1. MgLu$_{2}$O$_{4}$ (Cmce, No. 64): DFT-PBEsol (remark: doubtful) m$_{h}$* (harmonic average over directions) 2.162 m0